DFT results

Calculations on the (211) surface of GdHfRh2 (Fm-3m) with DFT (r2SCAN) yield a WF of 3.38 eV.
Calculations on GaSiO3 (I41/a) with hybrid DFT (HSE06) yield a theoretical band gap of 4.37 eV.